First-principles data

rev-vdW-DF2 predicts that an ordered monolayer of the amine C4H11N (R-NH2 → RNH2*, R = butyl) on clean β-Mo<sub>2</sub>N-structure W<sub>2</sub>N(001), tetragonal phase (surface density 5.46 molecules per nm², 1 in each cell) (remark: this kind of calculation missed its lab check) has a molecular layer thickness, taken as the vertical distance from the uncoated surface's top atom to the layer's top atom, H not counted of 6.8 Å.
r²SCAN predicts that an O atom (bonded to 1 In and 3 Zn; 3.59 Å from the defect) at an O vacancy holding one H (charge +1; as H on metal; the missing O was bonded to 4 Zn; nearest metals Zn at 1.9 Å, Zn at 2.0 Å, Zn at 2.1 Å, Zn at 3.1 Å and Zn at 3.1 Å) in amorphous In-Zn oxide (In:Zn = 1:5) (remark: not checked against measurements; a learned potential made the glass; without the cell's charged background, about 0.2 eV higher per unit of positive charge; with the core hole its sign may differ) has an initial-state chemical shift of the O 1s binding energy from its mean in the defect-free film of -0.27 eV and an initial-state ΔBE(O 1s) vs. the same atom without the defect of -0.16 eV.